Relaxed structures from a DFT study of an O vacancy near the interface of amorphous SiO2 on monolayer MoS2

They can include metastable forms and reference structures, such as a clean host or a free molecule. Learned potentials proposed many of the starting structures, and made any amorphous part.

A reaction's end (H10Mo16O86S32Si41), relaxed in r2SCAN+rVV10:
185
Lattice="12.6898 0 0 0 10.9897 0 0 0 22.2049" pbc="T T T"
S 2.399 2.723 1.41
S 5.578 2.717 1.407
S 8.753 2.712 1.41
S 11.923 2.718 1.411
S 0.819 5.465 1.413
S 3.987 5.461 1.41
S 7.162 5.455 1.412
S 10.343 5.461 1.414
S 2.408 8.206 1.422
S 5.576 8.21 1.407
S 8.754 8.219 1.41
S 11.917 8.209 1.413
S 0.811 10.971 1.425
S 3.984 10.961 1.404
S 7.161 10.961 1.406
S 10.335 10.956 1.409
Mo 0.82 1.807 2.974
Mo 3.989 1.805 2.96
Mo 7.164 1.8 2.966
Mo 10.337 1.798 2.969
Mo 2.405 4.55 2.973
Mo 5.574 4.546 2.967
Mo 8.754 4.542 2.966
Mo 11.923 4.551 2.968
Mo 0.816 7.295 2.97
Mo 3.991 7.29 2.967
Mo 7.171 7.294 2.958
Mo 10.332 7.294 2.969
Mo 2.403 10.048 2.971
Mo 5.573 10.048 2.961
Mo 8.745 10.041 2.965
Mo 11.918 10.042 2.971
S 2.409 2.717 4.528
S 5.575 2.715 4.523
S 8.751 2.712 4.527
S 11.923 2.727 4.515
S 0.815 5.466 4.531
S 3.992 5.462 4.527
S 7.166 5.462 4.519
S 10.332 5.461 4.523
S 2.405 8.213 4.525
S 5.585 8.206 4.503
S 8.745 8.209 4.524
S 11.918 8.209 4.529
S 0.815 10.962 4.532
S 3.987 10.971 4.515
S 7.157 10.959 4.523
S 10.324 10.951 4.515
H 5.052 8.857 6.69
O 11.243 1.274 7.082
H 11.877 6.582 7.12
O 4.771 9.592 7.247
H 10.892 0.446 7.428
H 10.336 8.35 7.629
O 11.037 3.858 7.656
O 11.105 6.551 7.696
O 9.816 9.167 7.709
O 0.711 2.674 7.899
Si 11.776 2.466 8.024
O 7.32 9.889 8.027
Si 5.759 10.105 8.411
Si 10.892 5.188 8.576
O 5.38 0.665 8.677
Si 8.55 9.087 8.716
O 3.176 2.156 8.812
O 9.383 5.255 9.144
O 8.148 7.561 9.056
Si 1.629 2.321 9.197
O 5.55 3.174 9.348
Si 4.639 1.856 9.45
O 6.658 5.47 9.37
O 11.507 2.122 9.603
O 12.03 5.085 9.725
Si 8.11 6.097 9.707
O 1.073 0.89 9.795
O 5.55 9.274 9.783
O 8.896 9.792 10.127
Si 5.595 4.557 10.179
O 4.103 5.165 10.247
O 1.369 3.458 10.35
O 1.686 6.054 10.418
Si 12.279 0.986 10.47
O 11.399 10.614 10.461
Si 0.62 4.864 10.68
O 3.703 7.665 10.712
O 4.467 1.567 11.042
Si 4.574 8.956 11.01
O 9.43 1.202 11.088
Si 3.165 6.202 11.05
Si 9.881 10.628 11.059
O 3.517 10.164 11.249
O 8.194 6.017 11.322
O 6.003 4.381 11.736
O 10.626 6.075 11.949
O 12.538 1.414 12.02
Si 3.818 0.52 12.082
O 7.224 2.139 12.069
O 9.381 3.668 12.123
Si 8.831 2.145 12.257
O 0.215 5.013 12.263
Si 9.25 5.291 12.296
O 5.506 8.79 12.329
O 0.933 10.062 12.618
O 9.804 10.057 12.58
O 2.462 1.199 12.675
O 3.122 5.977 12.665
Si 6.23 3.191 12.801
O 12.59 7.653 12.786
Si 0.943 0.662 12.944
Si 11.939 6.176 12.882
H 5.007 2.567 13.233
O 4.815 0.125 13.305
Si 5.826 9.845 13.521
O 7.34 10.375 13.481
Si 0.744 8.773 13.58
O 9.141 1.349 13.659
H 2.912 2.725 13.704
O 8.926 5.591 13.843
Si 8.895 10.723 13.768
O 2.196 8.126 13.908
O 6.994 3.754 14.123
Si 2.806 6.628 14.116
O 3.191 3.44 14.292
O 11.449 6.021 14.424
O 0.568 0.908 14.486
O 5.567 9.098 14.919
O 0.04 9.352 14.941
O 1.72 5.777 14.994
Si 9.93 6.064 15.017
O 4.185 6.797 14.962
O 9.326 10.122 15.187
O 9.328 7.498 15.467
Si 0.224 10.812 15.649
Si 6.846 3.567 15.718
Si 3.737 3.108 15.773
Si 4.832 7.99 15.842
O 5.306 3.267 16.018
O 3.307 1.611 16.195
O 7.699 2.29 16.256
O 9.952 5.024 16.253
Si 9.241 8.909 16.25
O 11.644 0.38 16.446
Si 1.677 5.021 16.428
O 7.378 4.86 16.557
O 0.531 3.866 16.658
O 3.087 4.253 16.714
O 3.68 8.764 16.688
O 1.465 10.762 16.677
O 5.923 7.418 16.914
O 7.871 9.119 17.122
O 10.548 8.929 17.188
Si 2.461 0.861 17.342
Si 8.795 4.912 17.383
O 9.474 1.038 17.712
O 1.567 6.065 17.662
Si 8.282 2.108 17.769
Si 11.06 0.855 17.882
Si 6.658 8.424 17.977
Si 0.454 3.07 18.102
O 1.648 1.962 18.198
O 8.882 3.548 18.245
Si 3.807 9.403 18.179
O 11.758 2.262 18.297
O 9.011 6.186 18.328
O 3.466 10.987 18.259
O 5.415 9.339 18.544
H 6.613 0.898 18.699
O 12.64 8.481 18.739
Si 11.135 9.071 18.687
O 7.133 1.695 18.826
H 3.656 4.519 19.035
O 11.258 10.671 18.991
O 2.728 8.622 19.104
Si 1.674 5.5 19.206
O 0.687 4.189 19.261
O 7.363 7.841 19.309
O 3.186 5.109 19.632
Si 8.841 7.201 19.58
O 10.065 8.276 19.629
Si 1.242 8.295 19.715
O 1.235 6.725 20.16
O 0.949 9.296 20.948
O 8.875 6.446 21
H 8.116 5.921 21.272
H 1.67 9.5 21.549

A reaction's end (H10Mo16O86S32Si41), relaxed in r2SCAN+rVV10:
185
Lattice="12.6898 0 0 0 10.9897 0 0 0 22.2049" pbc="T T T"
S 0.763 0.02 1.405
S 3.938 0.011 1.382
S 7.115 0.01 1.387
S 10.289 0.006 1.391
S 2.352 2.763 1.39
S 5.533 2.757 1.388
S 8.708 2.752 1.392
S 11.876 2.759 1.394
S 0.771 5.504 1.397
S 3.941 5.499 1.392
S 7.117 5.494 1.396
S 10.299 5.499 1.4
S 2.363 8.242 1.406
S 5.53 8.248 1.388
S 11.871 8.247 1.396
S 8.709 8.257 1.392
Mo 3.943 1.845 2.938
Mo 7.118 1.84 2.947
Mo 5.528 4.584 2.949
Mo 3.946 7.328 2.95
Mo 7.126 7.333 2.94
Mo 2.356 10.087 2.949
Mo 5.527 10.088 2.94
Mo 8.698 10.08 2.947
Mo 0.773 1.846 2.955
Mo 10.291 1.837 2.952
Mo 2.359 4.589 2.954
Mo 8.709 4.582 2.951
Mo 11.877 4.59 2.953
Mo 0.769 7.334 2.953
Mo 10.287 7.333 2.953
Mo 11.872 10.081 2.953
S 0.77 0.011 4.512
S 3.939 0.022 4.491
S 7.109 0.008 4.504
S 10.277 0.001 4.497
S 2.363 2.755 4.508
S 5.528 2.753 4.503
S 8.705 2.751 4.51
S 11.878 2.764 4.498
S 0.77 5.505 4.515
S 3.947 5.5 4.51
S 7.119 5.501 4.501
S 10.286 5.5 4.51
S 5.539 8.246 4.483
S 8.698 8.249 4.507
S 11.872 8.249 4.512
S 2.36 8.254 4.507
H 5 8.958 6.62
O 11.272 1.278 7.056
H 11.915 6.587 7.145
O 4.762 9.7 7.189
H 10.902 0.456 7.399
H 10.346 8.369 7.633
O 11.08 3.861 7.654
O 11.141 6.551 7.718
O 9.814 9.178 7.711
O 0.739 2.654 7.91
Si 11.801 2.458 8.016
O 7.302 9.854 8.029
Si 5.741 10.071 8.412
Si 10.931 5.181 8.588
Si 8.546 9.072 8.713
O 5.41 0.613 8.805
O 3.19 2.098 8.845
O 8.175 7.536 9.041
Si 1.64 2.277 9.215
O 9.423 5.24 9.159
O 5.548 3.163 9.354
O 6.698 5.435 9.368
Si 4.651 1.838 9.507
O 11.503 2.102 9.586
O 12.071 5.071 9.736
Si 8.143 6.081 9.705
O 5.479 9.104 9.685
O 1.055 0.852 9.791
O 8.867 9.779 10.13
Si 5.635 4.538 10.193
O 4.158 5.183 10.297
O 1.388 3.419 10.366
O 11.377 10.586 10.439
Si 12.26 0.958 10.46
O 1.724 6.01 10.487
Si 0.643 4.823 10.707
O 3.681 7.656 10.93
Si 4.604 8.947 11.016
O 9.436 1.19 11.087
O 4.481 1.625 11.108
Si 3.192 6.159 11.134
Si 9.867 10.609 11.054
O 3.596 10.196 11.205
O 8.215 6.023 11.323
O 6.062 4.355 11.745
O 12.499 1.385 12.011
O 10.645 6.045 11.955
Si 3.814 0.536 12.101
O 7.244 2.095 12.097
O 9.379 3.66 12.12
Si 8.854 2.13 12.265
O 0.224 4.966 12.288
Si 9.258 5.282 12.3
O 5.614 8.864 12.283
O 2.418 1.134 12.611
O 0.881 10.032 12.607
O 9.788 10.041 12.577
Si 6.27 3.167 12.821
O 3.138 5.844 12.757
O 12.6 7.611 12.805
Si 0.92 0.641 12.928
Si 11.95 6.136 12.898
O 4.803 0.132 13.332
H 5.023 2.607 13.278
Si 5.849 9.881 13.526
Si 0.738 8.755 13.578
O 7.352 10.435 13.552
O 9.199 1.35 13.667
H 3.268 4.023 13.676
O 8.935 5.59 13.845
Si 8.925 10.729 13.786
O 2.209 8.113 13.871
O 7.059 3.729 14.132
Si 2.803 6.635 14.154
O 3.126 3.28 14.271
O 11.458 5.985 14.439
O 0.542 0.879 14.473
O 5.574 9.08 14.893
O 1.718 5.777 15.024
Si 9.938 6.047 15.027
O 4.185 6.797 14.987
O 0.072 9.32 14.964
O 9.377 10.11 15.19
O 9.346 7.485 15.478
Si 6.86 3.565 15.724
Si 0.242 10.796 15.65
Si 3.734 3.122 15.753
Si 4.849 8 15.847
O 5.301 3.325 15.967
O 3.338 1.631 16.21
O 7.667 2.274 16.293
O 9.956 5.007 16.263
Si 9.266 8.901 16.255
O 11.672 0.355 16.473
Si 1.668 5.018 16.46
O 7.389 4.855 16.569
O 0.516 3.873 16.688
O 3.077 4.248 16.717
O 3.7 8.78 16.688
O 1.498 10.77 16.663
O 5.941 7.428 16.915
O 7.89 9.125 17.114
O 10.563 8.909 17.204
Si 2.48 0.873 17.339
Si 8.803 4.902 17.397
O 9.489 1.036 17.703
O 1.572 6.063 17.692
Si 8.288 2.094 17.791
Si 11.072 0.843 17.895
Si 6.678 8.435 17.975
Si 0.457 3.064 18.126
O 1.657 1.963 18.202
Si 3.824 9.414 18.182
O 3.479 0.007 18.265
O 11.766 2.248 18.323
O 8.886 3.538 18.259
O 9.023 6.177 18.34
O 5.435 9.351 18.542
H 6.64 0.874 18.745
O 12.659 8.48 18.748
Si 11.149 9.061 18.702
O 7.165 1.668 18.871
O 11.253 10.66 19.01
H 3.651 4.482 19.087
O 2.75 8.622 19.103
Si 1.682 5.497 19.236
O 0.696 4.183 19.288
O 7.383 7.851 19.306
Si 8.852 7.195 19.588
O 10.086 8.259 19.645
O 3.193 5.101 19.661
Si 1.264 8.3 19.72
O 1.255 6.733 20.181
O 0.974 9.316 20.942
O 8.864 6.442 21.008
H 8.094 5.932 21.277
H 1.696 9.528 21.538

A reaction's end (H10Mo16O86S32Si41), relaxed in r2SCAN+rVV10:
185
Lattice="12.6898 0 0 0 10.9897 0 0 0 22.2049" pbc="T T T"
S 2.508 2.712 1.588
S 5.675 2.707 1.587
S 8.848 2.701 1.57
S 12.027 2.705 1.569
S 0.929 5.461 1.583
S 4.091 5.456 1.597
S 7.256 5.451 1.585
S 10.439 5.456 1.569
S 2.523 8.203 1.629
S 5.675 8.204 1.595
S 8.849 8.213 1.586
S 12.02 8.197 1.59
S 0.926 10.946 1.589
S 4.09 10.949 1.597
S 7.257 10.946 1.586
S 10.437 10.939 1.574
Mo 0.921 1.792 3.137
Mo 4.093 1.794 3.146
Mo 7.266 1.791 3.137
Mo 10.436 1.788 3.125
Mo 5.677 4.535 3.147
Mo 8.854 4.533 3.125
Mo 12.024 4.542 3.124
Mo 7.27 7.287 3.138
Mo 10.432 7.284 3.134
Mo 8.848 10.031 3.139
Mo 12.024 10.031 3.139
Mo 2.506 4.539 3.151
Mo 0.916 7.283 3.151
Mo 4.103 7.28 3.163
Mo 2.508 10.043 3.162
Mo 5.678 10.036 3.153
S 2.502 2.705 4.703
S 5.683 2.704 4.703
S 8.856 2.706 4.686
S 12.017 2.715 4.667
S 0.908 5.449 4.703
S 4.095 5.445 4.713
S 7.275 5.45 4.692
S 10.433 5.449 4.678
S 2.505 8.202 4.713
S 5.695 8.199 4.706
S 8.849 8.197 4.694
S 12.014 8.199 4.701
S 10.433 10.943 4.676
S 0.91 10.958 4.707
S 4.095 10.962 4.71
S 7.27 10.955 4.702
O 10.678 1.551 7.16
H 11.667 6.84 7.165
H 4.532 8.413 7.331
H 10.595 0.638 7.45
O 4.371 9.33 7.568
O 10.86 4.109 7.692
H 10.023 8.265 7.736
O 0.41 2.668 7.772
O 10.91 6.768 7.757
O 9.467 9.066 7.775
Si 11.47 2.655 8.022
O 6.983 9.798 7.992
O 5.051 0.659 8.472
Si 5.468 10.089 8.483
O 2.934 2.194 8.698
Si 10.765 5.411 8.657
Si 8.202 9.055 8.771
Si 1.374 2.347 9.048
O 7.747 7.567 9.249
O 9.306 5.464 9.331
Si 4.355 1.783 9.393
O 5.397 2.997 9.539
O 11.26 2.358 9.623
O 6.647 5.209 9.617
O 0.762 0.955 9.693
O 11.974 5.34 9.719
Si 7.942 6.117 9.919
O 5.46 9.601 10.028
O 1.143 3.518 10.149
O 8.549 9.882 10.114
O 4.053 5.093 10.164
Si 11.99 1.141 10.409
Si 5.475 4.38 10.367
O 1.679 6.104 10.387
O 10.999 10.853 10.363
O 3.87 7.588 10.477
Si 0.567 4.952 10.619
O 4.065 1.328 10.915
Si 3.191 6.2 10.935
Si 9.511 10.762 11.027
Si 4.485 8.915 11.098
O 8.89 1.275 11.169
O 3.239 9.905 11.428
O 8.036 6.116 11.542
O 12.322 1.512 11.954
O 5.696 4.283 11.983
O 10.504 5.878 12.037
Si 3.544 0.36 12.078
H 2.327 2.85 12.101
O 2.83 3.66 12.222
O 0.181 4.998 12.212
O 8.965 3.669 12.271
Si 8.426 2.152 12.456
Si 9.062 5.284 12.469
O 5.363 8.725 12.459
O 0.501 10.046 12.479
O 9.6 10.116 12.519
O 6.805 2.112 12.602
O 3.229 6.187 12.557
O 2.194 1.018 12.692
O 12.452 7.574 12.74
Si 0.625 0.626 12.865
Si 11.858 6.077 12.889
H 2.632 3.923 13.128
O 4.698 0.149 13.205
Si 5.907 3.303 13.268
Si 0.581 8.756 13.452
Si 5.672 9.877 13.574
O 7.215 10.322 13.615
O 2.129 8.299 13.679
O 8.979 1.334 13.762
Si 8.781 10.702 13.804
Si 2.795 6.848 13.948
O 8.891 5.634 14.028
O 0.189 0.86 14.393
O 6.903 4.019 14.38
O 11.46 5.934 14.459
O 1.664 5.974 14.749
O 4.136 6.916 14.86
O 0.007 9.255 14.902
O 2.986 3.84 15
O 5.315 9.282 15.03
Si 4.329 2.927 15.078
Si 9.985 6.049 15.138
O 9.379 10.09 15.159
Si 0.352 10.712 15.541
O 3.839 1.464 15.58
O 9.472 7.499 15.631
Si 1.969 4.8 15.826
Si 4.762 8.008 15.862
Si 6.851 3.796 15.993
O 1.896 10.727 16.016
O 5.269 3.549 16.286
Si 9.287 8.954 16.301
O 7.684 2.456 16.411
O 0.688 3.937 16.351
O 10.026 5.014 16.379
O 12.102 0.143 16.738
Si 2.863 0.835 16.706
O 5.959 7.439 16.815
O 3.596 8.54 16.85
O 7.475 5.007 16.882
O 2.688 5.416 17.141
O 7.864 9.176 17.079
O 10.512 9.085 17.323
O 9.838 1.282 17.375
O 1.997 1.972 17.456
Si 8.958 4.951 17.594
Si 0.816 3.048 17.733
O 3.741 0.063 17.815
Si 8.527 2.131 17.768
Si 11.317 0.928 17.896
Si 6.686 8.41 17.916
Si 3.861 9.475 18.149
O 12.157 2.288 18.201
O 9.033 3.549 18.396
O 5.453 9.3 18.539
H 7.007 0.703 18.623
O 9.306 6.173 18.565
Si 2.302 5.35 18.729
O 12.654 8.709 18.819
Si 11.125 9.247 18.809
O 7.615 1.399 18.881
O 1.299 4.069 18.897
O 11.187 10.855 19.13
O 1.558 6.692 19.179
O 7.433 7.781 19.203
O 2.702 9.072 19.205
H 4.247 4.508 19.436
O 3.637 5.222 19.632
Si 1.332 8.242 19.567
Si 8.917 7.284 19.679
O 10.083 8.422 19.757
O 1.015 8.456 21.13
O 8.833 6.659 21.158
H 8.068 6.136 21.415
H 1.732 8.361 21.771

A reaction's end (H10Mo16O86S32Si41), relaxed in r2SCAN+rVV10:
185
Lattice="12.6898 0 0 0 10.9897 0 0 0 22.2049" pbc="T T T"
S 2.477 2.727 1.591
S 5.643 2.722 1.59
S 8.816 2.716 1.573
S 11.996 2.72 1.572
S 0.897 5.476 1.586
S 4.059 5.471 1.601
S 7.224 5.465 1.587
S 10.408 5.47 1.573
S 2.491 8.218 1.633
S 5.643 8.219 1.598
S 8.817 8.227 1.587
S 11.989 8.212 1.591
S 0.894 10.961 1.591
S 4.058 10.964 1.6
S 7.225 10.961 1.588
S 10.406 10.954 1.575
Mo 0.889 1.807 3.14
Mo 4.061 1.809 3.149
Mo 7.234 1.806 3.14
Mo 10.404 1.803 3.127
Mo 5.645 4.55 3.15
Mo 8.822 4.548 3.128
Mo 11.992 4.556 3.127
Mo 7.238 7.301 3.139
Mo 10.4 7.299 3.136
Mo 8.816 10.045 3.14
Mo 11.992 10.045 3.14
Mo 2.474 4.554 3.154
Mo 0.884 7.298 3.154
Mo 4.071 7.295 3.166
Mo 2.476 10.058 3.165
Mo 5.646 10.051 3.156
S 2.47 2.72 4.706
S 5.652 2.719 4.706
S 8.825 2.72 4.689
S 11.985 2.73 4.669
S 0.876 5.464 4.706
S 4.064 5.46 4.716
S 7.243 5.465 4.695
S 10.401 5.464 4.68
S 2.473 8.217 4.717
S 5.664 8.213 4.708
S 8.817 8.212 4.696
S 11.982 8.214 4.703
S 0.878 10.973 4.709
S 4.063 10.977 4.714
S 7.238 10.97 4.704
S 10.4 10.957 4.677
O 10.687 1.546 7.162
H 11.679 6.835 7.167
H 4.539 8.41 7.334
H 10.606 0.632 7.452
O 4.38 9.327 7.57
O 10.872 4.104 7.691
H 10.037 8.26 7.736
O 0.421 2.662 7.771
O 10.923 6.764 7.759
O 9.479 9.06 7.774
Si 11.482 2.65 8.022
O 6.995 9.791 7.991
O 5.065 0.654 8.473
Si 5.48 10.084 8.484
O 2.946 2.188 8.697
Si 10.777 5.405 8.658
Si 8.215 9.049 8.77
Si 1.386 2.341 9.047
O 7.76 7.561 9.248
O 9.318 5.457 9.332
Si 4.367 1.778 9.393
O 5.409 2.992 9.539
O 11.273 2.354 9.623
O 6.659 5.205 9.618
O 0.773 0.95 9.692
O 11.986 5.333 9.72
Si 7.955 6.112 9.919
O 5.474 9.595 10.028
O 1.156 3.512 10.148
O 8.561 9.877 10.113
O 4.064 5.088 10.164
Si 12.002 1.136 10.409
Si 5.487 4.375 10.367
O 1.69 6.098 10.386
O 11.011 10.849 10.362
O 3.881 7.583 10.475
Si 0.58 4.945 10.619
O 4.077 1.324 10.915
Si 3.202 6.195 10.934
Si 9.523 10.757 11.025
Si 4.497 8.91 11.097
O 8.901 1.269 11.167
O 3.251 9.9 11.426
O 8.049 6.112 11.542
O 12.333 1.507 11.953
O 5.707 4.278 11.983
O 10.517 5.872 12.037
Si 3.555 0.354 12.077
H 2.34 2.844 12.105
O 2.846 3.653 12.223
O 0.194 4.992 12.212
O 8.977 3.663 12.27
Si 8.437 2.147 12.455
Si 9.074 5.278 12.468
O 5.374 8.719 12.458
O 0.512 10.04 12.478
O 9.611 10.11 12.518
O 6.816 2.107 12.6
O 3.241 6.182 12.556
O 2.205 1.012 12.691
O 12.465 7.568 12.739
Si 0.636 0.62 12.864
Si 11.87 6.071 12.889
H 2.644 3.922 13.126
O 4.709 0.143 13.204
Si 5.919 3.298 13.268
Si 0.593 8.75 13.451
Si 5.683 9.871 13.573
O 7.226 10.316 13.612
O 2.141 8.294 13.678
O 8.99 1.328 13.76
Si 8.792 10.696 13.802
Si 2.807 6.843 13.947
O 8.904 5.627 14.028
O 0.199 0.854 14.392
O 6.916 4.013 14.38
O 11.472 5.929 14.459
O 1.675 5.969 14.746
O 4.147 6.91 14.86
O 0.019 9.248 14.901
O 2.997 3.836 15.002
O 5.327 9.276 15.029
Si 4.341 2.923 15.077
Si 9.998 6.043 15.138
O 9.39 10.084 15.157
Si 0.365 10.706 15.54
O 3.852 1.459 15.581
O 9.483 7.494 15.629
Si 1.98 4.796 15.826
Si 4.773 8.002 15.861
Si 6.863 3.791 15.992
O 1.908 10.722 16.013
O 5.281 3.544 16.285
O 0.698 3.932 16.35
Si 9.297 8.948 16.299
O 7.696 2.451 16.41
O 10.039 5.01 16.38
O 12.116 0.136 16.738
Si 2.875 0.83 16.705
O 5.969 7.433 16.814
O 3.607 8.534 16.849
O 7.488 5.002 16.881
O 2.695 5.415 17.141
O 7.874 9.171 17.076
O 10.522 9.081 17.321
O 9.851 1.276 17.373
O 2.008 1.966 17.453
Si 8.97 4.945 17.595
Si 0.828 3.043 17.732
O 3.75 0.056 17.815
Si 8.54 2.125 17.767
Si 11.33 0.921 17.896
Si 6.697 8.405 17.915
Si 3.871 9.468 18.148
O 12.169 2.282 18.2
O 9.047 3.543 18.395
O 5.463 9.294 18.538
H 7.02 0.697 18.623
O 9.318 6.167 18.567
Si 2.313 5.345 18.73
O 12.666 8.701 18.81
Si 11.137 9.24 18.806
O 7.63 1.393 18.881
O 1.311 4.062 18.896
O 11.199 10.848 19.129
O 1.568 6.685 19.186
O 7.445 7.777 19.201
O 2.713 9.064 19.204
H 4.263 4.504 19.424
O 3.651 5.214 19.628
Si 1.341 8.236 19.566
Si 8.928 7.28 19.678
O 10.097 8.416 19.756
O 1.014 8.458 21.126
O 8.84 6.657 21.159
H 8.069 6.143 21.417
H 1.726 8.366 21.773

A reaction's end (H10Mo16O86S32Si41), relaxed in r2SCAN+rVV10:
185
Lattice="12.6898 0 0 0 10.9897 0 0 0 22.2049" pbc="T T T"
S 0.967 0.059 1.47
S 4.139 0.06 1.462
S 7.314 0.059 1.467
S 10.487 0.052 1.467
S 2.551 2.814 1.461
S 5.732 2.809 1.464
S 8.904 2.801 1.466
S 12.073 2.805 1.462
S 7.308 5.542 1.48
S 0.971 5.558 1.466
S 4.142 5.551 1.472
S 10.489 5.552 1.467
S 2.566 8.299 1.498
S 5.731 8.3 1.468
S 8.906 8.311 1.473
S 12.064 8.296 1.477
Mo 0.971 1.892 3.021
Mo 4.142 1.896 3.012
Mo 7.316 1.89 3.024
Mo 10.489 1.886 3.023
Mo 2.555 4.639 3.027
Mo 5.724 4.633 3.031
Mo 8.906 4.63 3.024
Mo 12.075 4.639 3.019
Mo 0.965 7.382 3.032
Mo 4.151 7.378 3.031
Mo 7.323 7.383 3.019
Mo 10.482 7.382 3.028
Mo 2.557 10.144 3.031
Mo 5.726 10.138 3.023
Mo 8.898 10.13 3.027
Mo 12.073 10.13 3.028
S 0.967 0.066 4.587
S 4.142 0.081 4.57
S 7.311 0.061 4.584
S 10.481 0.051 4.572
S 2.557 2.805 4.579
S 5.726 2.801 4.581
S 8.905 2.8 4.584
S 12.076 2.813 4.566
S 4.141 5.549 4.589
S 10.486 5.547 4.578
S 0.965 5.55 4.587
S 7.319 5.55 4.581
S 2.557 8.304 4.583
S 5.743 8.297 4.57
S 8.896 8.296 4.583
S 12.068 8.297 4.59
H 4.612 8.695 6.791
O 11.081 1.504 7.136
H 11.803 6.839 7.187
O 4.459 9.561 7.179
H 10.753 0.672 7.49
O 11.003 4.089 7.691
H 10.151 8.409 7.655
O 9.598 9.209 7.684
O 11.041 6.771 7.771
O 0.616 2.815 7.949
O 7.048 9.8 7.874
Si 11.673 2.671 8.075
Si 5.505 10.072 8.299
O 5.195 0.655 8.514
Si 10.877 5.397 8.643
Si 8.309 9.142 8.655
O 3.067 2.2 8.892
O 7.981 7.634 9.135
Si 1.515 2.392 9.242
O 9.392 5.43 9.263
Si 4.557 1.816 9.428
O 5.536 3.1 9.39
O 6.679 5.412 9.387
O 11.365 2.346 9.658
O 12.061 5.3 9.744
O 5.301 9.244 9.667
O 0.859 0.97 9.762
Si 8.051 6.177 9.792
O 8.571 10.002 9.995
Si 5.62 4.497 10.196
O 4.111 5.069 10.279
O 1.283 3.528 10.403
O 11.06 10.837 10.362
Si 12.07 1.112 10.454
O 1.759 6.107 10.498
Si 0.615 4.977 10.716
O 4.483 1.383 10.976
O 3.898 7.529 11.044
Si 9.547 10.786 10.979
O 8.972 1.313 11.137
Si 4.59 8.96 11.067
Si 3.232 6.094 11.159
O 8.112 6.137 11.414
O 3.449 10.058 11.392
O 6.103 4.429 11.742
O 12.384 1.403 12.015
O 10.531 6.021 12.019
Si 3.744 0.505 12.106
O 9.124 3.7 12.181
O 5.736 9.012 12.213
O 0.196 5.129 12.291
Si 8.584 2.195 12.443
Si 9.118 5.32 12.379
O 2.341 1.181 12.535
O 9.548 10.094 12.452
O 0.835 10.038 12.6
O 6.976 2.211 12.667
O 3.126 5.669 12.749
Si 0.849 0.655 12.873
Si 11.845 6.206 12.931
O 12.373 7.733 12.887
Si 5.993 3.445 13.013
O 4.466 2.948 13.195
H 3.777 3.623 13.223
O 4.732 0.162 13.354
Si 5.797 9.934 13.544
Si 0.725 8.754 13.578
O 9.18 1.351 13.718
O 2.116 7.923 13.729
O 7.277 10.498 13.777
Si 8.872 10.733 13.794
O 8.867 5.534 13.959
Si 2.714 6.467 14.123
O 0.488 0.934 14.412
O 6.513 4.165 14.374
O 11.412 5.964 14.472
O 5.399 9.03 14.809
O 1.628 5.637 15.022
O 4.074 6.708 14.975
O 0.325 9.364 15.043
Si 9.919 5.983 15.109
O 9.476 10.009 15.093
H 4.69 1.65 15.287
O 3.017 3.609 15.527
O 9.321 7.408 15.582
Si 0.47 10.878 15.643
Si 4.753 7.931 15.783
Si 6.764 3.886 15.948
O 7.633 2.51 16.141
Si 4.179 2.685 16.18
Si 1.851 4.516 16.197
Si 9.258 8.883 16.231
O 10.051 4.941 16.339
O 1.886 0.079 16.412
O 11.936 0.271 16.595
O 0.665 3.48 16.658
O 5.34 3.692 16.684
O 7.536 5.069 16.749
O 3.647 8.7 16.691
O 5.921 7.372 16.775
O 7.833 9.151 17.008
O 10.525 8.919 17.216
O 9.489 0.981 17.301
O 3.55 1.981 17.487
Si 8.956 4.838 17.53
Si 8.291 2.034 17.562
O 2.267 5.286 17.573
Si 2.482 0.801 17.736
Si 11.017 0.811 17.806
Si 6.684 8.331 17.852
Si 0.36 2.832 18.146
O 8.886 3.39 18.244
Si 3.8 9.178 18.235
O 11.539 2.282 18.25
H 6.843 0.546 18.465
O 1.261 1.516 18.502
O 5.43 9.17 18.527
O 7.183 1.436 18.573
O 9.337 5.959 18.603
O 3.284 10.673 18.559
O 12.684 8.602 18.714
Si 11.133 9.094 18.703
O 11.078 10.697 19.004
Si 1.815 5.145 19.148
O 7.483 7.667 19.085
O 2.782 8.244 19.078
O 0.69 3.971 19.231
Si 8.936 7.147 19.623
Si 1.245 8.061 19.621
O 1.089 6.457 19.726
O 10.129 8.254 19.672
H 3.744 4.192 19.761
O 3.111 4.846 20.068
O 1.055 8.849 21.012
O 8.795 6.622 21.136
H 8.042 6.079 21.386
H 1.737 8.74 21.689
